hydroxylated monoclinic HfO2(-111), with 2.3 terminal OH and 2.3 bridging OH per nm², C atom (in C2H6GaO; bonded to 2 H, C and Ga) of the adsorbed product of the step O-GaEt2* + H2O → O-GaEt(OH)* + C2H6 (earlier: GaEt3 binds at O-H and loses Et as C2H6), coverage 0.76 per nm² by HSE06 ΔSCF on r²SCAN+rVV10 geometries (remark: not checked against measurements; the product may have lower forms) => C 1s binding energy shift referenced to C bonded to 2 H, C and Ga in gaseous triethylgallium 0.14 eV